Calculations on a 2D slab of ordered Cd0.5Hg0.5Te with AM05 yield an electron affinity χ of 3.47 eV.

With DFT-r2SCAN, we obtain for a neutral H vacancy (site 2 of 2) in CaH2CdO2Cl2 (P3m1) (32-atom cell, from the pure elements) an energy of formation of 2.94 eV.